Cu [No. 225], interstitial helium at a coherent (111) twin boundary by DFT (r2SCAN) => QTAIM charge of He at the energetically most favorable site in the fault -0.11 e, distance between helium and its closest atom at the energetically most favorable site in the fault 1.804 Å, QTAIM charge of He at a site remote from the fault -0.11 e, He nearest-neighbour distance far from the fault plane 1.809 Å, relaxation volume far from the fault 10.9 Å³
Si [No. 227], cleavage along a (111) plane decorated with He interstitials, 1.95 He per nm² or 1 per 4 primitive cells of the plane, neutral cell, cut between atomic planes 2.36 Å apart, with He on the relaxed surface after cleaving by DFT (r2SCAN) (remark: the guest has left the surface) => net Bader charge of helium 0.00 e
ZrSiO<sub>4</sub> with an amorphous structure, one He atom, at one cell's bottleneck, in a ring of 2 Zr, 4 Si and 6 O atoms, centred 1.8 Å from the nearest atom of the undisturbed glass, closest contact He to O 2.10 Å, at the transition state by r2SCAN+rVV10 (remark: a learned potential made the glass) => QTAIM charge of He -0.04 e, maximum displacement d<sub>max</sub> of any glass atom 0.39 Å, E<sub>strain</sub> (glass) 0.23 eV
organosilicate glass (SiCOH) with one methyl group to each Si (modelled as Si22C22O33H66), one He atom, at one cell's bottleneck, centred 1.49 Å from the nearest atom of the undisturbed glass, closest contact He to H 2.26 Å, at the transition state by r2SCAN+rVV10 (remark: the glass is a bond-switching model) => QTAIM charge of He -0.02 e, maximum displacement d<sub>max</sub> of any glass atom 1.67 Å, E<sub>strain</sub> (glass) 0.12 eV
SiC [No. 186], He_i at the (0001) single Shockley SF (3,1), 4H polytype, Zhdanov numbers counted towards the Si face, charge 0 by r2SCAN (VASP) => Bader partial charge of helium at the most energetically favourable position within or adjacent to the fault -0.1 e, distance from He to its nearest Si neighbor at the most energetically favorable site within or next to the fault 2.010 Å, QTAIM charge of He at a site remote from the fault -0.1 e, distance from He to its nearest Si neighbor in the bulk-like region far from the fault 2.010 Å, relaxation volume far from the fault 3.4 Å³
amorphous SiBCN with 8% H (modelled as Si28B24N54C8H10), one He atom, at one cell's bottleneck, in a ring of 8 Si, 3 B and 11 N atoms, centred 1.95 Å from the nearest atom of the undisturbed glass, closest contact He to H 1.99 Å, at the transition state by r2SCAN+rVV10 (remark: the glass is a bond-switching model) => QTAIM charge of He -0.02 e, maximum displacement d<sub>max</sub> of any glass atom 0.08 Å, E<sub>strain</sub> (glass) 0.02 eV
Si<sub>3</sub>N<sub>4</sub> with an amorphous structure, one He atom, at one cell's bottleneck, in a ring of 5 Si and 5 N atoms, centred 1.91 Å from the nearest atom of the undisturbed glass, closest contact He to N 2.10 Å, at the transition state by r2SCAN+rVV10 (remark: a learned potential made the glass) => QTAIM charge of He -0.06 e, maximum displacement d<sub>max</sub> of any glass atom 0.20 Å, E<sub>strain</sub> (glass) 0.24 eV
amorphous Al2O3, one He atom, at one cell's bottleneck, in a ring of 6 Al and 6 O atoms, centred 1.7 Å from the nearest atom of the undisturbed glass, closest contact He to O 2.06 Å, at the transition state by r2SCAN+rVV10 (remark: a learned potential made the glass) => QTAIM charge of He -0.05 e, maximum displacement d<sub>max</sub> of any glass atom 0.54 Å, E<sub>strain</sub> (glass) 0.46 eV